First-principles data

When atomic H adsorbed on Mo(321) precovered with 6.3 Br per nm² (1.11 nm² cell) is calculated with rev-vdW-DF2, the closest H(ads)–Mo(surf) contact is 1.94 angstrom.